{"formula": "the aqueous cleavage of the Ta-O bond of TaO(OH)2-OTaO(OH)2 (a cluster model of Ta2O5) by water", "case": "2 further explicit waters, in pure water, hydrolysis", "xc": "r2SCAN-D4/SMD//B3LYP-D4", "remark": "this method missed its lab check; in ωB97M-V/SMD it lies below a neighboring minimum, so is no barrier from that side; includes the metal's uptake of water; the metal may hold too few waters; forms with a further bridge, which can be much lower, were left out", "ΔG_TS relative to the free reactants for Ta–O bond scission at 25 °C [kJ/mol]": -23.6}
{"formula": "reaction H2* + Cl* → HCl* + H* on Si-terminated PtSi(011) (axes b < a < c) precovered with 6.3 Cl per nm²", "case": "slab area 1.58 × 10⁻¹⁴ cm² per cell", "xc": "rev-vdW-DF2", "stretched H–H distance of the dissociating bond in the transition state [Å]": 1.02, "H-Cl separation at the saddle point for the nascent bond [Å]": 1.67, "modulus of the imaginary harmonic frequency of the transition structure on a rigid slab [cm^-1]": 830, "transition-state net Bader charge of the adsorbate [e]": -0.29, "zero-point energy correction to the forward activation energy [eV]": 0.00}
{"formula": "fluorinated wurtzite ZnO(10-10), with 11.9 F per nm²", "case": "C atom (in C5H7O2; bonded to 3 H and C; one of 2 alike) of reacted acetylacetone (enol) (split into C5H7O2 (on Zn) and H (on O)), coverage 0.75 per nm²", "xc": "r2SCAN on r2SCAN+rVV10 geometries", "remark": "the surface is metastable, as it has a lower form; other products may be lower", "initial-state Bader charge of C (no core hole) [e]": 0.03, "net Bader charge of the core-ionized carbon atom, core-hole charge included [e]": -1.12, "extra electrons in the adsorbate's Bader volumes with the core hole relative to the ground state (overestimate of charge transfer)": 0.13, "highest minus lowest initial-state C 1s core-level shift (CLS) among like atoms [eV]": 0.09}
{"formula": "amorphous SiO2 with a surface OH density of 4.1 nm⁻²", "case": "band of the O-H stretch of hydrogen-bonded OH bonded to Si (one mode per cell) at the reacting site after the step O-H* + O-MoOCl3* → (O)2MoOCl2* + HCl (earlier: MoOCl4 binds at O-H and loses Cl as HCl), computational cell 1.5 nm² in area", "xc": "r2SCAN+rVV10", "remark": "one small patch, and a learned potential made the glass; the product may have lower forms", "⟨d⟩ of the stretching bonds [Å]": 0.973, "longitudinal interatomic force constant (Cartesian IFC) of the bond [eV/Å²]": 43.7, "H···O H-bond distance [Å]": 1.77}
{"formula": "m-hafnium(IV) oxide", "case": "defect pair of a substitutional zirconium impurity at the hafnium site and a substitutional scandium impurity at the hafnium site, charge +1, spin 1, about C1 symmetry, nucleus: O with 2 Hf at 2.16 to 2.26 Å and 1 Sc at 2.19 Å, 2.73 Å from the atom with the most spin", "xc": "DD-PBE0 on HSE06 geometries", "¹⁷O isotropic hyperfine coupling constant [MHz]": -24.3, "¹⁷O dipolar hyperfine coupling T (A∥ = a_iso + 2T) [MHz]": -56.4, "eQV_zz/h at the ¹⁷O nucleus [MHz]": -13.1, "spin density integrated over the atom's Voronoi cell [electrons]": 0.792}
{"formula": "an extra Ni atom in amorphous La2Hf2O7", "case": "charge +1, mean over cells' lowest sites", "xc": "DFT-r2SCAN", "remark": "this method missed its lab check; a learned potential made the glass", "separation of the nickel atom from its closest neighbor [Å]": 1.91}
{"formula": "Re diffusing along the Ir(111)/TiN(111) CSL interface (Ti termination)", "case": "near-coincidence 16:13 cell, rotated through 13.9°, TiN layer under 0.8% and 0.8% in-plane strain", "xc": "DFT-r2SCAN", "remark": "this method missed its lab check; an idealized interface; metastable, as the host can rebuild around the defect; not relaxed in its magnetic state", "migration barrier of the Re_Ir–V_Ir complex in the [-101] direction [eV]": 3.35, "migration barrier of the Re_Ir–V_Ir complex in the [1-21] direction [eV]": 3.35}
{"formula": "clean SnO2(110) (rutile)", "case": "reaction Sn* + 4 Htfac(g) → Sn vacancy holding 4 H + Sn(tfac)4(g) (tfac = trifluoroacetylacetonate) at a top Sn atom (originally bonded to 5 O), periodic surface cell, 1.29 nm² in area", "xc": "rev-vdW-DF2//r2SCAN+rVV10", "remark": "r2SCAN+rVV10 missed its lab check on which materials etch; sensitive to the slab's thickness", "overall ΔE per removed atom [eV]": -1.19}
{"formula": "H interstitial in an amorphous In-Ta mixed oxide (In:Ta = 5:1 by moles of metal)", "case": "site mean", "xc": "HISS", "remark": "a learned potential made the glass; not checked against measurements; leaves out levels buried in the valence band, so may be too shallow; some of its traps are shallow in r2SCAN, and may ionise in a larger cell", "ε_KS − ε_CBM for the occupied defect state, charge -1, hydroxyl with two trapped electrons beside it [eV]": -1.42}
{"formula": "SiHCl2 adsorbed on Si-terminated IrSi(011) (axes b < a < c) precovered with 4.4 PF3 per nm²", "case": "slab area 1.57 × 10⁻¹⁴ cm² per cell", "xc": "rev-vdW-DF2", "remark": "this method missed its lab check on clean surfaces; an adsorbed state may be short-lived", "change in adsorption energy relative to the clean surface (positive = weaker binding) [eV]": 1.49}
{"formula": "Fe substituting for Zr in free-standing monolayer 1T-ZrS2", "xc": "rev-vdW-DF2", "remark": "a lower bound, as the guest's own compounds aren't counted; not checked against measurements", "formation energy of the neutral defect, Zr-rich, relative to body-centred cubic Fe [eV]": 5.19, "formation energy of the neutral defect, S-rich, relative to body-centred cubic Fe [eV]": 0.49}
{"formula": "gaseous Mn(MeCp)(CO)3", "case": "name: tricarbonyl(methylcyclopentadienyl)manganese", "xc": "binary-encounter-Bethe (BEB) theory on G0W0 levels//ωB97X-D3(BJ)", "remark": "not checked against measurements", "total electron ionization cross section at 8 eV [Å²]": 0.0235, "total electron ionization cross section at 10 eV [Å²]": 0.626, "total electron ionization cross section at 12 eV [Å²]": 1.56, "total electron ionization cross section at 15 eV [Å²]": 3.37, "total electron ionization cross section at 20 eV [Å²]": 8.60, "total electron ionization cross section at 30 eV [Å²]": 17.0}
{"formula": "pre-reactive complex for gas-phase ligand exchange between Sc(CH3)2Cl and Al(CH3)3 to form Sc(CH3)3 and Al(CH3)2Cl", "case": "spin multiplicity 1", "xc": "PBE0-D3(BJ)//ωB97X-D3(BJ)", "remark": "not checked against measurements", "relative enthalpy ΔH at 298 K (isolated reactants taken as zero) [kJ/mol]": -177.9}
{"formula": "α-gallium sesquioxide", "case": "silicon interstitial, charge state +4, free-carrier scattering neglected, directionally averaged", "xc": "HSE06 (partly with r2SCAN force constants) + T-matrix and Boltzmann transport", "remark": "the same calculation in r2SCAN missed its lab check on dopants that give free carriers; the defect's scattering is probably a little low", "n_defect for a 10% reduction in κ_L at 300 K [cm^-3]": 2.3e+19, "n_defect for a 50% reduction in κ_L at 300 K [cm^-3]": 4e+20}
{"formula": "ordered Hf0.5Zr0.5O2", "sg": "Pc", "case": "defect pair of a substitutional lanthanum impurity at the zirconium site and a substitutional fluorine impurity at the oxygen site, polar orthorhombic phase, Hf and Zr in alternate (001) planes, charge -1, spin 1/2, on the O site with 1 Hf and 2 Zr at a mean 2.11 Å, about C1 symmetry, nucleus: Zr with 6 O at 2.11 to 2.42 Å and 1 F at 2.17 Å, with the most spin", "xc": "DFT-HSE06", "remark": "this charge is never the stable one", "spin density integrated over the atom's Voronoi cell [electrons]": 0.479, "spin-up minus spin-down s occupation in the atom's PAW sphere [electrons]": 0.040, "p-orbital spin population in the atom's PAW sphere [electrons]": -0.001, "atomic d spin population ρ_d (PAW sphere) [electrons]": 0.367, "atomic f spin population ρ_f (PAW sphere) [electrons]": 0.001}
{"formula": "pristine (0001) face of beta-Si3N4", "case": "band of the antisymmetric deformation of CH3 bonded to two Si (mixed with the antisymmetric deformation of CH3 bonded to N; the higher in wavenumber of 2 such; one mode per cell) at the reacting site after the step SiMe3(NMe2) → SiMe3* + NMe2*, computational cell 1.5 nm² in area", "xc": "DFT-PBEsol", "remark": "not checked against measurements; the product may have lower forms", "out-of-plane IR intensity per cell [km/mol]": 1.5}